Calculated properties

HSE06 (partly with r2SCAN force constants) + T-matrix and Boltzmann transport run on rutile germanium dioxide, W_Ge, direction-averaged, defect charge +2, carrier-phonon scattering not included (remark: the same calculation in r2SCAN missed its lab check on dopants that give free carriers; the defect's scattering is probably a little low) finished: defect concentration for a 10% reduction in lattice thermal conductivity at room temperature = 1.7e+19 cm⁻³, defect concentration for a 50% reduction in lattice thermal conductivity at room temperature = 2.7e+20 cm⁻³
r2SCAN + T-matrix and Boltzmann transport run on InAs (indium arsenide), Ni_In, neutral charge state, spin magnetic moment 3 μB (remark: this method missed its lab check; leaves out scattering by the defect's spin or reorientation; the change in the bonds probably reaches beyond the atoms calculated; the host's gap nearly or wholly closes in this functional) finished: defect concentration for a 10% reduction in lattice thermal conductivity at room temperature = 2.1e+19 cm⁻³, defect concentration for a 50% reduction in lattice thermal conductivity at room temperature = 3.2e+20 cm⁻³
r2SCAN + T-matrix and Boltzmann transport run on 3C-silicon carbide, Coᵢ, q = -1, without phonon-carrier scattering (remark: this method missed its lab check on dopants that give free carriers; the defect's scattering is probably a little low; may not be converged in the phonon mesh) finished: defect concentration for a 10% reduction in lattice thermal conductivity at room temperature = 3.2e+18 cm⁻³, defect concentration for a 50% reduction in lattice thermal conductivity at room temperature = 7.6e+19 cm⁻³
HSE06 (partly with r2SCAN force constants) + T-matrix and Boltzmann transport run on c-boron arsenide, Wᵢ, zero net charge (remark: the same calculation in r2SCAN missed its lab check; from a small supercell, whose images affect the defect strongly) finished: defect concentration for a 10% reduction in lattice thermal conductivity at room temperature = 1.8e+17 cm⁻³, defect concentration for a 50% reduction in lattice thermal conductivity at room temperature = 1.8e+18 cm⁻³
PBEsol (partly with r2SCAN force constants) + T-matrix and Boltzmann transport run on wurtzite AlN in P63mc, Si on N's site, charge +1, 2 unpaired electrons, no free-carrier scattering, averaged over directions (remark: the same calculation in r2SCAN missed its lab check on dopants that give free carriers; the defect's scattering is probably a little low; leaves out scattering by the defect's spin or reorientation; from a small supercell, whose images affect the defect strongly; sensitive to a small gap between the defect's levels) finished: defect concentration for a 10% reduction in lattice thermal conductivity at room temperature = 1e+18 cm⁻³, defect concentration for a 50% reduction in lattice thermal conductivity at room temperature = 1.8e+19 cm⁻³
PBEsol (partly with r2SCAN force constants) + T-matrix and Boltzmann transport run on ZnO (zinc oxide), Nᵢ, charge state +1, 2 unpaired electrons, free-carrier scattering neglected, directionally averaged (remark: the same calculation in r2SCAN missed its lab check on dopants that give free carriers; the defect's scattering is probably a little low; leaves out scattering by the defect's spin or reorientation; from a small supercell, whose images affect the defect strongly) finished: defect concentration for a 10% reduction in lattice thermal conductivity at room temperature = 3e+19 cm⁻³, defect concentration for a 50% reduction in lattice thermal conductivity at room temperature = 4.9e+20 cm⁻³
HSE06 (partly with r2SCAN force constants) + T-matrix and Boltzmann transport run on monoclinic ZrO2 in P21/c, Si on Zr's site, neutral, Si relaxed off the site, averaged over directions (remark: the same calculation in r2SCAN missed its lab check; the host's anharmonic force constants fit less well than usual) finished: defect concentration for a 10% reduction in lattice thermal conductivity at room temperature = 3.9e+19 cm⁻³, defect concentration for a 50% reduction in lattice thermal conductivity at room temperature = 6.2e+20 cm⁻³
r2SCAN + T-matrix and Boltzmann transport run on monoclinic gallium oxide, Rh_Ga, octahedral Ga position, charge q = 0, isotropic average (remark: this method missed its lab check) finished: defect concentration for a 10% reduction in lattice thermal conductivity at room temperature = 3.3e+20 cm⁻³
HSE06 (partly with r2SCAN force constants) + T-matrix and Boltzmann transport run on ZnInGaO₄ (indium gallium zinc oxide) in R3m, #160, Pt_Ga, ordered structure, charge state -1, off-center Pt, free-carrier scattering neglected, directionally averaged (remark: the same calculation in r2SCAN missed its lab check on dopants that give free carriers; the defect's scattering is probably a little low; the real, disordered material conducts heat much less well) finished: defect concentration for a 10% reduction in lattice thermal conductivity at room temperature = 2e+19 cm⁻³, defect concentration for a 50% reduction in lattice thermal conductivity at room temperature = 4.1e+20 cm⁻³
PBEsol (partly with r2SCAN force constants) + T-matrix and Boltzmann transport run on InP (indium phosphide), C_In, charge state -1, off-center C, free-carrier scattering neglected (remark: the same calculation in r2SCAN missed its lab check on dopants that give free carriers; the defect's scattering is probably a little low; rough, as its electronic state depends on the k-points; the force constants are rough) finished: defect concentration for a 10% reduction in lattice thermal conductivity at room temperature = 1.7e+18 cm⁻³, defect concentration for a 50% reduction in lattice thermal conductivity at room temperature = 2.7e+19 cm⁻³
PBEsol (partly with r2SCAN force constants) + T-matrix and Boltzmann transport run on ZnSe (zinc selenide), vacant Se lattice site, q = +2, without phonon-carrier scattering (remark: the same calculation in r2SCAN missed its lab check on dopants that give free carriers; the defect's scattering is probably a little low; a lower structure may have been missed; this charge state may not be the stable one) finished: defect concentration for a 10% reduction in lattice thermal conductivity at room temperature = 7.5e+18 cm⁻³, defect concentration for a 50% reduction in lattice thermal conductivity at room temperature = 1.1e+20 cm⁻³
HSE06 (partly with r2SCAN force constants) + T-matrix and Boltzmann transport run on zinc-blende Ge₀.₅Si₀.₅, O_Ge, q=-1, 1 unpaired electron, O off its site, interstitial-plus-vacancy-like, ordered cell, phonon–free-carrier scattering off (remark: the same calculation in r2SCAN missed its lab check on dopants that give free carriers; leaves out scattering by the defect's spin or reorientation; from a small supercell, whose images affect the defect strongly; the real, disordered material conducts heat much less well) finished: defect concentration for a 10% reduction in lattice thermal conductivity at room temperature = 1.4e+18 cm⁻³, defect concentration for a 50% reduction in lattice thermal conductivity at room temperature = 2.1e+19 cm⁻³
r2SCAN + T-matrix and Boltzmann transport run on zinc-blende GaP in F-43m, Cr on Ga's site, charge -1, 4 unpaired electrons, no free-carrier scattering (remark: this method missed its lab check on dopants that give free carriers; the defect's scattering is probably a little low; leaves out scattering by the defect's spin or reorientation; rough, as its electronic state depends on the k-points) finished: defect concentration for a 10% reduction in lattice thermal conductivity at room temperature = 5e+17 cm⁻³, defect concentration for a 50% reduction in lattice thermal conductivity at room temperature = 1.1e+19 cm⁻³
r2SCAN + T-matrix and Boltzmann transport run on BN (boron nitride) in F4̄3m, #216, Znᵢ, zero net charge (remark: this method missed its lab check) finished: defect concentration for a 10% reduction in lattice thermal conductivity at room temperature = 1.6e+18 cm⁻³, defect concentration for a 50% reduction in lattice thermal conductivity at room temperature = 2.6e+19 cm⁻³
PBEsol (partly with r2SCAN force constants) + T-matrix and Boltzmann transport run on AlSb (aluminum antimonide), Hᵢ, q = +1, without phonon-carrier scattering (remark: the same calculation in r2SCAN missed its lab check on dopants that give free carriers; the defect's scattering is probably a little low; rough, as an atom is too loosely held to be harmonic) finished: defect concentration for a 10% reduction in lattice thermal conductivity at room temperature = 9.4e+18 cm⁻³, defect concentration for a 50% reduction in lattice thermal conductivity at room temperature = 1.7e+20 cm⁻³
r2SCAN + T-matrix and Boltzmann transport run on diamond cubic Si in Fd-3m, Mo on Si's site, charge -1, 1 unpaired electron, no free-carrier scattering (remark: this method missed its lab check on dopants that give free carriers; leaves out scattering by the defect's spin or reorientation; sensitive to a small gap between the defect's levels) finished: defect concentration for a 10% reduction in lattice thermal conductivity at room temperature = 3.4e+18 cm⁻³, defect concentration for a 50% reduction in lattice thermal conductivity at room temperature = 7e+19 cm⁻³
r2SCAN + T-matrix and Boltzmann transport run on cubic boron phosphide, Wᵢ, zero net charge (remark: this method missed its lab check; rough, as a distortion around the defect is nearly unstable; its structure depends on the supercell's size) finished: defect concentration for a 10% reduction in lattice thermal conductivity at room temperature = 4.4e+17 cm⁻³, defect concentration for a 50% reduction in lattice thermal conductivity at room temperature = 7.5e+18 cm⁻³
HSE06 (partly with r2SCAN force constants) + T-matrix and Boltzmann transport run on InN (indium nitride), W_In, direction-averaged, defect charge +3, carrier-phonon scattering not included (remark: the same calculation in r2SCAN missed its lab check on dopants that give free carriers; the defect's scattering is probably a little low; from a small supercell, whose images affect the defect strongly) finished: defect concentration for a 10% reduction in lattice thermal conductivity at room temperature = 3e+18 cm⁻³, defect concentration for a 50% reduction in lattice thermal conductivity at room temperature = 5.6e+19 cm⁻³
PBEsol (partly with r2SCAN force constants) + T-matrix and Boltzmann transport run on zinc-blende GaAs in F-43m, Cr on Ga's site, neutral, 3 unpaired electrons (remark: the same calculation in r2SCAN missed its lab check; leaves out scattering by the defect's spin or reorientation; rough, as its electronic state depends on the k-points) finished: defect concentration for a 10% reduction in lattice thermal conductivity at room temperature = 1.7e+18 cm⁻³, defect concentration for a 50% reduction in lattice thermal conductivity at room temperature = 5.5e+19 cm⁻³
r2SCAN + T-matrix and Boltzmann transport run on MgO (magnesium oxide), vanadium atom occupying a Mg lattice site, charge state +1, 2 unpaired electrons, free-carrier scattering neglected (remark: this method missed its lab check on dopants that give free carriers; the defect's scattering is probably a little low; leaves out scattering by the defect's spin or reorientation) finished: defect concentration for a 10% reduction in lattice thermal conductivity at room temperature = 9.3e+19 cm⁻³